Simulation summary

Q: What does MACE-MPA-0 (machine-learned potential) give for CoPtFeMn (P4mm, #99)?
A: The elastic constant C44 is 117.0 GPa, the Poisson's ratio (Hill average) is 0.344, the longitudinal speed of sound in a polycrystal is 4.845 km/s, the transverse speed of sound in a polycrystal is 2.364 km/s and the elastic Debye temperature is 334.2 K.

Task: estimate the revPBE result for Ni2ZnO4 (Fd-3m, #227) (no spin) (remark: doubtful).
Answer: density of states within about 0.4 eV of the Fermi level 0.848 states/eV per atom

Task: estimate the PBE result for GaN (gallium nitride).
Answer: calculated smallest direct gap 1.712 eV
Measurements on it find a band gap of 3.44 eV (direct).

Q: What does HSE06 give for a two-dimensional (2D) nanosheet of In2TeSe (-1% uniaxial strain in its plane, at right angles to a shortest lattice vector) (remark: doubtful)?
A: The ionization energy is 5.68 eV.

Task: estimate the GFN1-xTB (tight binding) result for Nb2W2SSe7 (P3m1, #156).
Answer: density of states within about 0.4 eV of the Fermi level 0.554 states/eV per atom

Q: What does MACE-MPA-0 (machine-learned potential) give for CuAgZr4 (C2/m, #12) (+2.25% biaxial strain in the (010) plane)?
A: The energy relative to the unstrained cell is 9.711 meV/atom and the mean in-plane stress, positive in tension is 3.305 GPa.

Task: estimate the r2SCAN+D3(BJ) result for wurtzite aluminum antimonide (-2.25% uniaxial strain along [0001]).
Answer: calculated smallest direct gap 1.242 eV
As measured, unstrained AlSb (F-43m) has a smallest direct gap of 2.3 eV (300 K).

Q: What does HSE06@PBE give for B6P (boron subphosphide) (R-3m, #166)?
A: The calculated smallest direct gap is 3.475 eV.

Q: What does PBE give for BiVO4 (bismuth vanadate) (Cmmm, #65) (on the lattice of BiNbO4)?
A: The mean distance to the nearest neighbour is 2.011 Å and the mean distance from the V site to its 6 nearest neighbours is 1.980 Å.

Q: What does GFN1-xTB (tight binding) give for Ga5P4As (I-4m2, #119)?
A: The volume is 22.8 Å³/atom.

Task: estimate the PBEsol result for SnSi11 (P3m1) (-2.25% biaxial strain in the (0001) plane, other dimensions held).
Answer: density of states within about 0.4 eV of the Fermi level 0.092 states/eV per atom, energy relative to the unstrained cell 15.26 meV/atom and mean in-plane stress, positive in tension -5.324 GPa

Task: estimate the PBE result for NbMnS4 (Amm2, #38) (+2.4% biaxial strain in the (100) plane, other dimensions held) (remark: doubtful).
Answer: density of states within about 0.4 eV of the Fermi level 0.438 states/eV per atom